Calculated properties

r²SCAN run on Sc7Si2Te2 (space group Imm2), substrate: Mg(0001) finished: lattice mismatch strain with Mg(0001) at the best simple match = 20.6 %, minimum matching area on Mg(0001) within 2% lattice mismatch = 210 Å²
r²SCAN+rVV10 run on MAB phase AlMn2B2 (space group Cmmm), substrate: Mg(0001) finished: lattice mismatch strain with Mg(0001) at the best simple match = 7.3 %, minimum matching area on Mg(0001) within 2% lattice mismatch = 105 Å²